{"compound": "amorphous In-Ga-Zn oxide (In:Ga:Zn = 4:2:3)", "system": "Zn atom (neighbours O at 1.88, 1.90, 2.14 and 2.16 Å; nearest metal Ga at 2.85 Å; 5.14 Å from the defect) at an O vacancy holding one H (charge 0; as H on metal; the missing O was bonded to 3 In; nearest metals In at 2.1 Å, In at 2.2 Å, In at 2.3 Å, Ga at 3.0 Å and Zn at 3.4 Å)", "method": "LAK on r2SCAN geometries", "remark": "not checked against measurements; a learned potential made the glass; it may ionize in a larger cell; the isotropic part lacks core polarization; this form is never the stable one in HSE06", "A_iso(⁶⁷Zn) [MHz]": 8.2, "smallest-magnitude principal value of the ⁶⁷Zn hyperfine tensor [MHz]": 6.6, "⁶⁷Zn hyperfine tensor eigenvalue of second-largest magnitude [MHz]": 7.6, "⁶⁷Zn HFC tensor principal value of greatest magnitude [MHz]": 10.3}
{"compound": "hafnon (hafnium(IV) silicate)", "system": "Se_O defect", "method": "DD-RSH-CAM", "remark": "a charge may not be stable", "(2+/+) defect level above the top of the valence band [eV]": 3.00, "(2+/+) defect level below the bottom of the conduction band [eV]": 5.89, "(+/0) defect level above the top of the valence band [eV]": 3.16, "(+/0) defect level below the bottom of the conduction band [eV]": 5.73}